Computed values

crystal, space group, method, result
CoMoO(PO4), Pnnm, r2SCAN+U, atomic volume 12.8 Å3/atom
Gd3PdAl5, P-62m, DFT (PBE), crystal density 6.20 g cm⁻³; energy above the convex hull of competing phases 12 meV atom⁻¹; E_coh 4.17 eV per atom; N(E_F) 0.37 per eV per atom
lithium magnesium orthosilicate, Pmn21, DD-r2SCANH, computed band gap 9.17 eV
RbTlF4, P4/mmm, HSE06 hybrid DFT, atomic volume 21.6 Å3/atom